DFT results

LaCo$_2$Ga$_5$ [Immm]; HSE06; electronic density of states near the Fermi level (within about 0.4 eV) 0.395 states/eV per atom
Mn$_2$Pd$_3$Cu [P4/mmm]; LDA; electronic density of states near the Fermi level (within about 0.4 eV) 0.521 states/eV per atom; highest spin magnetic moment among all atomic sites 3.427 μB
BaPtAlIn [Cm]; r2SCAN (remark: doubtful); electronic density of states near the Fermi level (within about 0.4 eV) 0.574 states/eV per atom
VMoSi3Ge [Cm]; r2SCAN; electronic density of states near the Fermi level (within about 0.4 eV) 0.325 states/eV per atom; highest Γ-point phonon frequency of the simulation cell 404.2 cm^-1; mixing energy relative to VMoSi$_4$ and VMoGe$_4$ in the C2/m structure 20.14 meV per atom
TaSnSe$_2$ [P$\bar{6}$m2]; r2SCAN+SOC; electronic density of states near the Fermi level (within about 0.4 eV) 0.401 states/eV per atom
Ga$_2$Al$_3$O$_8$ [C2/m], (010) plane strained biaxially by +2%, remaining dimensions unchanged; PBEsol; electronic density of states near the Fermi level (within about 0.4 eV) 0.414 states/eV per atom; ΔE vs. the undeformed cell 9.896 meV per atom; average in-plane normal stress (+ tensile, − compressive) 7.641 GPa
rock-salt CrN [Fm-3m]; r2SCAN; electronic density of states near the Fermi level (within about 0.4 eV) 0.483 states/eV per atom; spin polarization around the Fermi energy 84.15 %; highest Γ-point phonon frequency of the simulation cell 494.9 cm^-1
NaAg$_2$PoF [P4/mmm]; HSE06; electronic density of states near the Fermi level (within about 0.4 eV) 0.054 states/eV per atom
Hf$_2$SnVSe$_8$ [P3m1]; PBEsol+SOC; electronic density of states near the Fermi level (within about 0.4 eV) 0.321 states/eV per atom; highest spin magnetic moment among all atomic sites 1.360 μB; magnitude of the largest atomic orbital magnetic moment 0.025 μB
ZrSe [Cmcm]; r2SCAN; electronic density of states near the Fermi level (within about 0.4 eV) 0.379 states/eV per atom; E − E(P$\bar{6}$m2) 103.2 meV per atom
WNi$_3$Mg$_2$ [P4/mmm]; MS-B86bl; electronic density of states near the Fermi level (within about 0.4 eV) 0.559 states/eV per atom
Ni$_6$Ga$_4$AlIn [I4/mmm]; r2SCAN+rVV10; electronic density of states near the Fermi level (within about 0.4 eV) 0.417 states/eV per atom; mixing energy relative to Ni$_3$Ga$_2$Al and Ni$_3$Ga$_2$In in the P4/mmm structure 24.90 meV per atom
Cd$_9$InSb$_2$ [P$\bar{3}$m1]; r2SCAN; electronic density of states near the Fermi level (within about 0.4 eV) 0.321 states/eV per atom
Zr$_2$VC$_3$ [P4/mmm], lattice fixed to that of Ta$_2$VC$_3$; OFR2; electronic density of states near the Fermi level (within about 0.4 eV) 0.343 states/eV per atom
SrMg$_2$Ag$_3$ [P6/mmm]; WC; electronic density of states near the Fermi level (within about 0.4 eV) 0.451 states/eV per atom
FrPtCl5F [Cm]; PBEsol; electronic density of states near the Fermi level (within about 0.4 eV) 1.108 states/eV per atom; highest Γ-point phonon frequency of the simulation cell 503.9 cm^-1